Computed values

Q: What does PET-MAD-S 1.6 (machine-learned potential) give for ordered Hf2Sb0.5As0.5 [Cmcm]?
A: The atomic volume is 20.4 Å^3/atom.

Task: estimate the DFT-PBEsol result for calcium magnesium cobalt sulfide (Ca4Mg3CoS8) [Fmm2] (remark: doubtful).
Answer: atomic volume 20.1 Å^3/atom

Q: What does PET-OMat-S (machine-learned potential) give for magnesium cadmium mercury selenide (Mg3CdHg4Se8) [C2] (remark: doubtful: it relaxed to a cell whose proportions differ from the given one's by over 8%)?
A: The atomic volume is 28.4 Å^3/atom.

Task: estimate the DFT-PBEsol result for barium strontium indium phosphide (BaSrIn4P4) [P2/m].
Answer: atomic volume 26.5 Å^3/atom

Task: estimate the PET-OMat-S (machine-learned potential) result for the Pd-Au-Bi compound PdAuBi4 [P2_1/c].
Answer: atomic volume 27.7 Å^3/atom

Task: estimate the DFT-r2SCAN result for ordered Cd0.25Hg0.75Te [I-42m].
Answer: atomic volume 35.5 Å^3/atom

Q: What does r2SCAN+D3(BJ)-ATM give for AlGeO3 [P-31m]?
A: The atomic volume is 11.6 Å^3/atom.

Task: estimate the DFT-r2SCAN result for SnHgS2 [P-1].
Answer: atomic volume 24.2 Å^3/atom